Computed values

* first transition state of Zn-S bond breaking in the aqueous etching of ZnS by HF (modeled with the Zn(OH)(H2O)2-SH cluster), 3 further explicit waters, etchant at 1 mol/L, a path on which the metal first binds the new group; at this point: Zn-F forms: B3LYP-D4/C-PCM Zn-S distance (bond to the leaving group) 2.335 Å, magnitude of the imaginary frequency 94 cm-1, Zn-F distance (forming bond) 2.336 Å, angle between the forming bond and the bond to the leaving group 168 degrees